rev-vdW-DF2 predicts that hexagonal WPI (space group P$\bar{6}$m2) has a lattice constant a of 3.374 Å, a lattice constant c of 12.38 Å, a density of 9.292 g/cm³ and a mean distance to the nearest neighbour of 2.631 Å.

PBEsol gives rhombohedral VHfSi$_{2}$ (space group R$\bar{3}$m) a computed band gap of 0.0 eV.

PBEsol predicts that CaCuO2 (space group Cmme) (on the lattice of CaAgO2) has a mean distance to the nearest neighbour of 2.110 Å and a mean distance from the Cu site to its 4 nearest neighbours of 2.073 Å.

PBE+D3(BJ) predicts that rhombohedral AsSbSTe$_{2}$ (space group R3m) has a density of 6.072 g/cm³, a mean distance to the nearest neighbour of 2.831 Å, a lattice constant a of 4.017 Å, a lattice constant c of 28.42 Å and a mean distance from the As site to its 6 nearest neighbours of 2.789 Å.

PBE+U gives rhombohedral Au$_{6}$PtGd$_{3}$B$_{2}$ (space group R$\bar{3}$m) a lattice constant a of 5.815 Å and a lattice constant c of 22.86 Å.

PET-OMat-S (machine-learned potential) gives monoclinic Ge$_{5}$SiN$_{8}$ (space group Pm) (P = 5 GPa) a volume of 12 Å³/atom.

PBE+D3(BJ) gives HfNBr (space group Pmmn) (at 8 GPa) a computed band gap of 2.1 eV.

PBEsol predicts that orthorhombic NbVO$_{4}$ (space group Cmmm) (+1% (010) biaxial strain) has a lattice constant a of 6.637 Å, a lattice constant b of 6.634 Å, a lattice constant c of 2.980 Å, a density of 5.261 g/cm³, a mean distance to the nearest neighbour of 1.982 Å and a shortest distance from V to its first shell of neighbours of 1.974 Å.

PBE gives orthorhombic Cd$_{5}$ZnP$_{2}$BiAs (space group Amm2) a density of states within about 0.2 eV of the Fermi level of 0.090 states/eV per atom.

r²SCAN gives TaMo (space group R-3m) (+1.5% biaxial strain in the (0001) plane) a computed band gap of 0.0 eV.

PBE+D3(BJ) gives SrH4O3 (space group Pmc21) (-1.6% biaxial strain in the (100) plane) a volume of 9 Å³/atom.

HSE06@PBE predicts that SnPtS2Se2 (space group P3m1) (-1.2% uniaxial strain along [1-100]) has a computed band gap of 1.0 eV.